Computed values

crystal  system  method  remark  min. d(S–Ni), adsorbate S to surface Ni [angstrom]
MeSH adsorbed on bare NiSi(010), in the setting Pnma, whose b is the shortest axis  coverage 0.89 per nm², intact  RPBE  the thin slab distorts; the surface is metastable, as it has a lower form; at best metastable, as a reacted form is lower in r2SCAN+rVV10  2.33